Simulation summary

## amorphous In-Ga-Zn oxide (In:Ga:Zn = 2:1:2), O atom (bonded to 4 Zn at 1.94 to 2.02 Å), defect-free, quenched sample 5
LAK on r2SCAN geometries results
remark: such values missed their lab check; a learned potential made the glass
electric quadrupole coupling constant C_Q of the O-17 nucleus: -2.03 MHz

## a-In-Zn-O (cation ratio In:Zn = 2:1), O atom (bonded to 2 In and 2 Zn at 1.89 to 2.19 Å), defect-free, quenched sample 5
LAK on r2SCAN geometries results
remark: such values missed their lab check; a learned potential made the glass
electric quadrupole coupling constant C_Q of the O-17 nucleus: 2.04 MHz

## In2O3 with an amorphous structure, O atom (bonded to 4 In; 3.36 Å from the defect) at interstitial H (charge -1; as a hydroxyl; nearest metals In at 2.5 Å, In at 2.6 Å, In at 2.7 Å, In at 2.9 Å and In at 3.0 Å)
r2SCAN meta-GGA results
remark: such values missed their lab check; a learned potential made the glass; it may ionize in a larger cell; metals trap two of the electrons, and in HSE06 such forms are almost never as stable as charge +1
electric quadrupole coupling constant C_Q of the O-17 nucleus: 2.36 MHz
quadrupolar asymmetry parameter ηQ: 0.56

## amorphous mixed oxide of indium, gallium and zinc in the atomic proportions 1:4:1, O atom (bonded to 1 In, 1 Ga and 2 Zn; to 1 In, 1 Ga and 1 Zn without the defect; 2.27 Å from the defect) at interstitial H (charge -1; as H on metal; nearest metals Ga at 1.7 Å, Ga at 1.8 Å, Ga at 2.6 Å, Zn at 2.7 Å and In at 3.1 Å)
HSE06 on r2SCAN geometries results
remark: such values missed their lab check; a learned potential made the glass; usually not the lowest form at this charge
electric quadrupole coupling constant C_Q of the O-17 nucleus: 3.73 MHz

## a-Ga-Zn-O (cation ratio Ga:Zn = 1:1), O atom (bonded to 2 Ga and 1 Zn; 3.03 Å from the defect) at an O vacancy (charge +2; the missing O was bonded to 3 Ga; nearest metals Ga at 1.8 Å, Ga at 2.2 Å, Ga at 2.5 Å, Zn at 2.9 Å and Zn at 3.8 Å)
r2SCAN meta-GGA results
remark: such values missed their lab check; a learned potential made the glass; includes a lasting rearrangement of the glass
electric quadrupole coupling constant C_Q of the O-17 nucleus: -4.71 MHz
quadrupolar asymmetry parameter ηQ: 0.88

## a-In-Ga-O (cation ratio In:Ga = 1:2), O atom (bonded to 1 In and 2 Ga at 1.87 to 2.11 Å), defect-free, quenched sample 3
LAK on r2SCAN geometries results
remark: such values missed their lab check; a learned potential made the glass
electric quadrupole coupling constant C_Q of the O-17 nucleus: 5.72 MHz

## amorphous mixed oxide of indium, gallium and zinc in the atomic proportions 5:1:6, O atom (bonded to 1 In, 1 Ga and 2 Zn; 3.40 Å from the defect) at an O vacancy holding two H (charge +2; as one H on metal and a hydroxyl; the missing O was bonded to 4 Zn; nearest metals Zn at 1.9 Å, Zn at 1.9 Å, Zn at 2.0 Å, Zn at 2.0 Å and Ga at 3.6 Å)
LAK on r2SCAN geometries results
remark: such values missed their lab check; a learned potential made the glass
electric quadrupole coupling constant C_Q of the O-17 nucleus: 2.09 MHz

## Ga2O3 with an amorphous structure, O atom (bonded to 3 Ga; 2.87 Å from the defect) at interstitial H (charge -1; as H on metal; nearest metals Ga at 1.5 Å, Ga at 2.5 Å, Ga at 2.8 Å, Ga at 3.0 Å and Ga at 3.2 Å)
LAK on r2SCAN geometries results
remark: such values missed their lab check; a learned potential made the glass; usually not the lowest form at this charge; includes a lasting rearrangement of the glass; the sign means little, as η is near 1
electric quadrupole coupling constant C_Q of the O-17 nucleus: -3.26 MHz

## amorphous mixed oxide of indium, gallium and zinc in the atomic proportions 1:1:2, O atom (bonded to 2 Ga and 1 Zn; 3.14 Å from the defect) at an O vacancy holding one H (charge -1; as H on metal; the missing O was bonded to 2 Ga and 1 Zn; nearest metals Ga at 1.5 Å, Ga at 1.7 Å, Zn at 2.1 Å, Zn at 3.2 Å and Zn at 3.4 Å)
r2SCAN meta-GGA results
remark: such values missed their lab check; a learned potential made the glass; metals trap two of the electrons, and in HSE06 such forms are almost never as stable as charge +1
electric quadrupole coupling constant C_Q of the O-17 nucleus: 5.01 MHz
quadrupolar asymmetry parameter ηQ: 0.62

## amorphous mixed oxide of indium, gallium and zinc in the atomic proportions 1:3:2, O atom (bonded to 2 Ga and 1 Zn; 3.52 Å from the defect) at an O vacancy (charge 0; the missing O was bonded to 2 Ga and 2 Zn; nearest metals Zn at 1.5 Å, Ga at 1.5 Å, Zn at 2.3 Å, Ga at 2.3 Å and Ga at 3.5 Å)
HSE06 on r2SCAN geometries results
remark: such values missed their lab check; a learned potential made the glass
electric quadrupole coupling constant C_Q of the O-17 nucleus: 4.56 MHz

## a-Ga-Zn-O (cation ratio Ga:Zn = 1:2), O atom (bonded to 4 Zn; 3.65 Å from the defect) at an O vacancy (charge +2; the missing O was bonded to 4 Zn; nearest metals Zn at 1.9 Å, Zn at 2.1 Å, Zn at 2.4 Å, Zn at 3.0 Å and Zn at 3.3 Å)
LAK on r2SCAN geometries results
remark: such values missed their lab check; a learned potential made the glass
electric quadrupole coupling constant C_Q of the O-17 nucleus: 1.80 MHz

## amorphous mixed oxide of indium, gallium and zinc in the atomic proportions 10:1:1, O atom (bonded to 4 In; 3.34 Å from the defect) at an O vacancy (charge 0; the missing O was bonded to 4 In; nearest metals In at 1.7 Å, In at 2.0 Å, In at 2.5 Å, In at 2.9 Å and Zn at 3.7 Å)
r2SCAN meta-GGA results
remark: such values missed their lab check; a learned potential made the glass; the sign means little, as η is near 1
electric quadrupole coupling constant C_Q of the O-17 nucleus: 2.44 MHz
quadrupolar asymmetry parameter ηQ: 0.93

## a-In-Zn-O (cation ratio In:Zn = 1:1), O atom (bonded to 4 Zn; 3.04 Å from the defect) at an O vacancy holding one H (charge -1; as H on metal; the missing O was bonded to 1 In and 2 Zn; nearest metals Zn at 1.7 Å, Zn at 1.9 Å, In at 2.1 Å, Zn at 3.3 Å and Zn at 3.5 Å)
HSE06 on r2SCAN geometries results
remark: such values missed their lab check; a learned potential made the glass; it may ionize in a larger cell; metals trap two of the electrons, and in HSE06 such forms are almost never as stable as charge +1; the sign means little, as η is near 1
electric quadrupole coupling constant C_Q of the O-17 nucleus: 2.09 MHz

## a-In-Zn-O (cation ratio In:Zn = 1:5), O atom (bonded to 4 Zn; 3.45 Å from the defect) at an O vacancy (charge +2; the missing O was bonded to 1 In and 3 Zn; nearest metals Zn at 2.0 Å, Zn at 2.2 Å, Zn at 2.5 Å, In at 2.6 Å and In at 3.3 Å)
LAK on r2SCAN geometries results
remark: such values missed their lab check; a learned potential made the glass
electric quadrupole coupling constant C_Q of the O-17 nucleus: -1.26 MHz

## amorphous mixed oxide of indium, gallium and zinc in the atomic proportions 4:1:1, O atom (bonded to 2 In and 1 Ga; 2.86 Å from the defect) at interstitial H (charge +1; as a hydroxyl; nearest metals In at 2.4 Å, In at 2.6 Å, In at 2.7 Å, Ga at 2.8 Å and Ga at 2.8 Å)
LAK on r2SCAN geometries results
remark: such values missed their lab check; a learned potential made the glass; includes a lasting rearrangement of the glass
electric quadrupole coupling constant C_Q of the O-17 nucleus: 4.10 MHz

## amorphous mixed oxide of indium, gallium and zinc in the atomic proportions 3:2:1, O atom (bonded to 2 In, 1 Ga and 1 Zn; to 3 In and 1 Zn without the defect; 3.38 Å from the defect) at interstitial H (charge +1; as a hydroxyl; nearest metals Ga at 2.5 Å, In at 2.6 Å, Ga at 2.6 Å, In at 2.7 Å and In at 2.8 Å)
r2SCAN meta-GGA results
remark: such values missed their lab check; a learned potential made the glass
electric quadrupole coupling constant C_Q of the O-17 nucleus: 1.56 MHz
quadrupolar asymmetry parameter ηQ: 0.37

## a-In-Ga-O (cation ratio In:Ga = 2:1), O atom (bonded to 3 In and 1 Ga; 3.33 Å from the defect) at an O vacancy holding two H (charge 0; as two H on metals; the missing O was bonded to 1 In and 2 Ga; nearest metals Ga at 2.0 Å, Ga at 2.1 Å, In at 2.4 Å, In at 2.9 Å and Ga at 3.6 Å)
LAK on r2SCAN geometries results
remark: such values missed their lab check; a learned potential made the glass; the sign means little, as η is near 1
electric quadrupole coupling constant C_Q of the O-17 nucleus: -2.72 MHz

## amorphous mixed oxide of indium, gallium and zinc in the atomic proportions 2:3:1, O atom (bonded to 3 Ga; to 3 Ga and 1 Zn without the defect; 2.21 Å from the defect) at an O vacancy (charge +2; the missing O was bonded to 3 In and 1 Ga; nearest metals In at 2.4 Å, In at 2.4 Å, In at 2.5 Å, Ga at 2.6 Å and Ga at 2.6 Å)
r2SCAN meta-GGA results
remark: such values missed their lab check; a learned potential made the glass; includes a lasting rearrangement of the glass
electric quadrupole coupling constant C_Q of the O-17 nucleus: 5.35 MHz
quadrupolar asymmetry parameter ηQ: 0.78

## amorphous In-Ga oxide (In:Ga = 1:1), O atom (bonded to 2 In and 1 Ga; to 1 In and 2 Ga without the defect; 1.81 Å from the defect) at an O vacancy with one H 3.7 Å away (charge -1; as H on metal; the missing O was bonded to 1 In and 2 Ga; the metals nearest to the vacant site are In at 1.5 Å, In at 2.0 Å, In at 2.4 Å, In at 3.3 Å and Ga at 3.3 Å)
LAK on r2SCAN geometries results
remark: such values missed their lab check; a learned potential made the glass; it may ionize in a larger cell; metals trap two of the electrons, and in HSE06 such forms are almost never as stable as charge +1
electric quadrupole coupling constant C_Q of the O-17 nucleus: 4.90 MHz

## a-Ga-Zn-O (cation ratio Ga:Zn = 1:5), O atom (bonded to 3 Zn; to 4 Zn without the defect; 3.21 Å from the defect) at an O vacancy (charge +2; the missing O was bonded to 2 Ga and 1 Zn; nearest metals Zn at 2.3 Å, Ga at 2.9 Å, Ga at 2.9 Å, Zn at 3.0 Å and Zn at 3.2 Å)
r2SCAN meta-GGA results
remark: such values missed their lab check; a learned potential made the glass; includes a lasting rearrangement of the glass
electric quadrupole coupling constant C_Q of the O-17 nucleus: 4.03 MHz
quadrupolar asymmetry parameter ηQ: 0.36

## a-In-Ga-O (cation ratio In:Ga = 1:5), O atom (bonded to 1 In and 2 Ga; 2.54 Å from the defect) at interstitial H (charge -1; as a hydroxyl; nearest metals Ga at 2.5 Å, Ga at 2.5 Å, Ga at 2.6 Å, Ga at 2.6 Å and Ga at 3.0 Å)
LAK on r2SCAN geometries results
remark: such values missed their lab check; a learned potential made the glass; metals trap two of the electrons, and in HSE06 such forms are almost never as stable as charge +1; the sign means little, as η is near 1
electric quadrupole coupling constant C_Q of the O-17 nucleus: -4.68 MHz

## a-In-Zn-O (cation ratio In:Zn = 1:3), O atom (bonded to 2 In and 2 Zn; to 3 In and 1 Zn without the defect; 3.83 Å from the defect) at an O vacancy holding one H (charge -1; as H on metal; the missing O was bonded to 2 In and 1 Zn; nearest metals Zn at 1.9 Å, In at 2.1 Å, In at 2.2 Å, Zn at 2.6 Å and Zn at 2.9 Å)
LAK on r2SCAN geometries results
remark: such values missed their lab check; a learned potential made the glass; it may ionize in a larger cell; metals trap two of the electrons, and in HSE06 such forms are almost never as stable as charge +1
electric quadrupole coupling constant C_Q of the O-17 nucleus: -0.77 MHz

## a-Ga-Zn-O (cation ratio Ga:Zn = 2:1), O atom (bonded to 3 Ga at 1.86 to 1.95 Å), defect-free, quenched sample 8
r2SCAN with semicore states results
remark: such values missed their lab check; a learned potential made the glass
electric quadrupole coupling constant C_Q of the O-17 nucleus: 7.01 MHz

## a-In-Ga-O (cation ratio In:Ga = 3:1), O atom (bonded to 3 In and 1 Ga at 2.01 to 2.28 Å), defect-free, quenched sample 5
LAK on r2SCAN geometries results
remark: such values missed their lab check; a learned potential made the glass
electric quadrupole coupling constant C_Q of the O-17 nucleus: 2.41 MHz

## a-Ga-Zn-O (cation ratio Ga:Zn = 5:1), O atom (bonded to 3 Ga; 3.72 Å from the defect) at interstitial H (charge -1; as a hydroxyl; nearest metals Ga at 2.4 Å, Ga at 2.5 Å, Ga at 2.5 Å, Ga at 2.6 Å and Zn at 2.6 Å)
LAK on r2SCAN geometries results
remark: such values missed their lab check; a learned potential made the glass; metals trap two of the electrons; includes a lasting rearrangement of the glass
electric quadrupole coupling constant C_Q of the O-17 nucleus: 5.41 MHz

## a-In-Zn-O (cation ratio In:Zn = 5:1), O atom (bonded to 4 In; 2.45 Å from the defect) at interstitial H (charge -1; as H on metal; nearest metals Zn at 1.7 Å, In at 1.9 Å, In at 2.3 Å, In at 3.1 Å and In at 3.4 Å)
r2SCAN meta-GGA results
remark: such values missed their lab check; a learned potential made the glass; usually not the lowest form at this charge
electric quadrupole coupling constant C_Q of the O-17 nucleus: 2.51 MHz
quadrupolar asymmetry parameter ηQ: 0.46

## amorphous mixed oxide of indium, gallium and zinc in the atomic proportions 5:1:3, O atom (bonded to 3 In and 1 Zn; 2.77 Å from the defect) at two interstitial H from a split H2 (charge 0; as one H on metal and a hydroxyl; the metals nearest to either H are Zn at 1.7 Å, Zn at 2.0 Å, In at 2.5 Å, In at 2.6 Å and In at 2.6 Å)
r2SCAN meta-GGA results
remark: such values missed their lab check; a learned potential made the glass
electric quadrupole coupling constant C_Q of the O-17 nucleus: -1.58 MHz
quadrupolar asymmetry parameter ηQ: 0.44

## amorphous mixed oxide of indium, gallium and zinc in the atomic proportions 2:1:3, O atom (neighbours Zn at 1.91 Å (which has 4 O), In at 2.06 Å (5 O), In at 2.14 Å (4 O); 3.15 Å from the defect) at an O vacancy (charge 0; the missing O was bonded to 1 In and 3 Zn; nearest metals In at 1.4 Å, Zn at 1.9 Å, Zn at 2.0 Å, Zn at 2.2 Å and Zn at 3.2 Å)
LAK on r2SCAN geometries results
remark: such values missed their lab check; a learned potential made the glass
electric quadrupole coupling constant C_Q of the O-17 nucleus: 4.53 MHz
quadrupolar asymmetry parameter ηQ: 0.41

## amorphous mixed oxide of indium, gallium and zinc in the atomic proportions 3:1:1, O atom (bonded to 4 In; to 3 In without the defect; 3.97 Å from the defect) at interstitial H (charge +1; as a hydroxyl; nearest metals Zn at 2.3 Å, In at 2.6 Å, In at 2.6 Å, In at 2.6 Å and In at 3.0 Å)
r2SCAN meta-GGA results
remark: such values missed their lab check; a learned potential made the glass; the structure isn't a minimum in HSE06; includes a lasting rearrangement of the glass
electric quadrupole coupling constant C_Q of the O-17 nucleus: 2.60 MHz
quadrupolar asymmetry parameter ηQ: 0.44

## amorphous mixed oxide of indium, gallium and zinc in the atomic proportions 1:1:4, O atom (bonded to 2 Ga and 2 Zn; to 2 Ga and 1 Zn without the defect; 3.35 Å from the defect) at interstitial H (charge -1; as a hydroxyl; nearest metals Zn at 2.3 Å, Zn at 2.5 Å, Zn at 2.5 Å, Zn at 2.6 Å and Ga at 2.9 Å)
LAK on r2SCAN geometries results
remark: such values missed their lab check; a learned potential made the glass; it may ionize in a larger cell; metals trap two of the electrons, and in HSE06 such forms are almost never as stable as charge +1; includes a lasting rearrangement of the glass
electric quadrupole coupling constant C_Q of the O-17 nucleus: 4.30 MHz

## InGaZnO4 with an amorphous structure, O atom (bonded to 3 In and 1 Ga; 3.81 Å from the defect) at an O vacancy with one H 2.7 Å away (charge -1; as H on metal; the missing O was bonded to 1 In and 3 Zn; the metals nearest to the vacant site are In at 1.4 Å, Zn at 2.2 Å, Zn at 2.4 Å, Zn at 3.0 Å and In at 3.2 Å)
LAK on r2SCAN geometries results
remark: such values missed their lab check; a learned potential made the glass; metals trap two of the electrons, and in HSE06 such forms are almost never as stable as charge +1; includes a lasting rearrangement of the glass
electric quadrupole coupling constant C_Q of the O-17 nucleus: -1.46 MHz

## amorphous mixed oxide of indium, gallium and zinc in the atomic proportions 3:1:2, O atom (bonded to 4 In; 3.60 Å from the defect) at interstitial H (charge -1; as H on metal; nearest metals In at 1.9 Å, In at 2.0 Å, Zn at 2.3 Å, Zn at 2.8 Å and In at 3.2 Å)
HSE06 on r2SCAN geometries results
remark: such values missed their lab check; a learned potential made the glass; usually not the lowest form at this charge
electric quadrupole coupling constant C_Q of the O-17 nucleus: -2.35 MHz